DFT results

1. KBa2V3O10 (space group P4/mmm): r2SCAN magnetic moment 0.00 μB/atom